Simulation summary

Q: What does r2SCAN + transition-state theory with a kT/h prefactor give for a normal Ge-Ge bond close to the Ge(001)/GeO$_2$ interface in model 2 (0.0 Å into the Ge from interface 1, total charge 0, reaction: Ge-Ge + HF → Ge-F + H-Ge) (remark: one path at one site in one model; may include a change elsewhere in the stack; not checked against measurements)?
A: The lg(k$_f$/s⁻¹), ZPE-corrected, at 125 °C is -8.1 and the lg(k$_f$/s⁻¹), ZPE-corrected, at 400 °C is 0.7.

Q: What does r2SCAN + transition-state theory with a kT/h prefactor give for a Ge dangling bond (backed by two Si and one Ge) near the interface of SiO2 on relaxed Si0.75Ge0.25(001) (1.4 Å into the Si0.75Ge0.25 from interface 1, total charge +1, reaction: Ge-H + H in a bond of the channel → bare Ge + H2) (remark: one path at one site in one model; the reactants have a lower arrangement; the same calculation in HSE06 missed its lab check)?
A: The lg(k$_f$/s⁻¹), ZPE-corrected, at 125 °C is 4.8 and the lg(k$_f$/s⁻¹), ZPE-corrected, at 400 °C is 8.3.

Task: estimate the r2SCAN+rVV10 + transition-state theory with a kT/h prefactor result for a near-interface Si dangling bond with three C back-bonds at SiO$_2$/4H-SiC(11-20) (0.8 Å into the 4H-SiC from interface 1, total charge 0, reaction: Si-H + H′2 → Si-H′ + HH′) (remark: one path at one site in one model; an end point may not be fully relaxed; the same calculation in HSE06 missed its lab check).
Answer: lg(k$_f$/s⁻¹), ZPE-corrected, at 125 °C -21.1 and lg(k$_f$/s⁻¹), ZPE-corrected, at 400 °C -7.0

Q: What does RPBE + transition-state theory with a kT/h prefactor give for an O vacancy near the interface of SiO$_2$ on Si$_{0.5}$Ge$_{0.5}$(001) at the in-plane lattice constant of Si (0.9 Å into the Si0.5Ge0.5 from interface 1, total charge 0, reaction: Si-Si + HCl → Si-Cl + H-Si) (remark: one path at one site in one model; not checked against measurements)?
A: The lg(k$_f$/s⁻¹), ZPE-corrected, at 125 °C is 6.6, the lg(k$_f$/s⁻¹), ZPE-corrected, at 400 °C is 9.4, the zero-point-corrected log10 of the reverse reaction rate in s⁻¹ at 125 °C is -6.3 and the zero-point-corrected log10 of the reverse reaction rate in s⁻¹ at 400 °C is 1.8.